Calculated properties

Crystal, Space group, Method, Result
Tl2LiSbO6, "R3, #146", DFT-r2SCAN, electron mass (in the ab plane) 0.26 m_e; electron mass (along c) 0.29 m_e
Bi2Sr4O, "P21/m, #11", r2SCAN+rVV10, calculated least direct gap 0.50 eV; calculated band gap with spin-orbit coupling 0.14 eV
Y2BiSbO8, Cmmm, DFT-r2SCAN, formation energy -2.34 eV per atom
Zr2TiAgN, P4/mmm, DFT-r2SCAN, nearest neighbours (Ti–N) 2.05 Å; nearest neighbours (Zr–N) 2.25 Å; nearest neighbours (Zr–Ag) 3.04 Å
Rb2MgI2Cl2, I4/mmm, r2SCAN+rVV10, electron mass (in the ab plane) 0.42 m_e; electron mass (along c) 0.52 m_e
PtZnBi2O6, "P21/c, #14", DFT-r2SCAN, field gradient Vzz (Bi) -19.3 ×10²¹ V/m²; field gradient's asymmetry (Bi) 0.73; quadrupole coupling size (Bi) 197 MHz; highest NQR line (Bi) 31.4 MHz; field gradient Vzz (Zn) 2.66 ×10²¹ V/m²; field gradient's asymmetry (Zn) 0.99
MoSe2Cl12, "Fdd2, #43", r2SCAN+U+rVV10, other spins edge below the valence band top 0.72 eV; other spins edge above the conduction band bottom 1.07 eV
Ga3Rh2Ti3, "P-62m, #189", DFT-r2SCAN, colour CIELAB (L*) 79; colour CIELAB (a*) 3; colour CIELAB (b*) 2; colour CIELAB (C*) 4
CaNb2N4, Cmcm, r2SCAN with spin–orbit coupling, valence spin splitting 0.00 meV; valence spin splitting coefficient α 0.00 eV Å; conduction spin splitting 0.00 meV; conduction spin splitting coefficient α 0.00 eV Å
Ba3OTe2, "Pnma, #62", r2SCAN+rVV10, hole mass (along b) 0.39 m_e; hole mass (along a) 2.6 m_e; hole mass (along c) 2.8 m_e
Cu2SrP4, "I4/mmm, #139", DFT-r2SCAN, "electrons per atom (filled shells, Cu 3d) 9.7; band centre from the Fermi level (filled shells, Cu 3d) -4.29 eV; electrons per atom (filled shells, P 3p) 3.9; band centre from the Fermi level (filled shells, P 3p) -5.07 eV"
Ga2Pd, "Cmce, #64", DFT-r2SCAN, permittivity at 633 nm (ε1) -11; permittivity at 633 nm (ε2) 13